Q: What does r²SCAN give for Ta$_{5}$MoC$_{6}$ (tantalum molybdenum carbide) (C2/m)?
A: The density of states within about 0.4 eV of the Fermi energy is 0.332 states/eV per atom.